{"compound": "Nb2Pt", "system": "film, in (101) orientation,, thickness ~12 Å, V replacing the outermost Nb atoms", "method": "HSE06", "calculated band gap [eV]": 0.0}
{"compound": "Mg6Pt2Ag", "space_group": "P-3m1, #164", "system": "(10-10)-oriented surface, 11.9 Å thick film", "method": "PBEsol", "calculated band gap [eV]": 0.0}
{"compound": "ZrAl2Si", "space_group": "I4/mmm, #139", "system": "(100)-oriented surface, 3.8 Å thick film", "method": "HSE06", "calculated band gap [eV]": 0.0}
{"compound": "In2PAs", "space_group": "Pmn21", "system": "(100) surface, 10.6 Å film", "method": "HISS", "calculated band gap [eV]": 1.8}
{"compound": "AlMg2SbO6", "space_group": "R3, #146", "method": "LDA", "calculated band gap [eV]": 3.2}
{"compound": "Ag3ZnAl6", "space_group": "P-3m1", "system": "(10-10) surface, 10.2 Å film", "method": "HSE06", "calculated band gap [eV]": 0.0}
{"compound": "MoCo2Pt", "system": "film, in (100) orientation,, ca. 7 Å thick", "method": "TM", "calculated band gap [eV]": 0.0}
{"compound": "pentacopper silicide", "space_group": "P-62m, #189", "system": "(10-10)-oriented surface, 7.6 Å thick film", "method": "HSE12s", "calculated band gap [eV]": 0.0}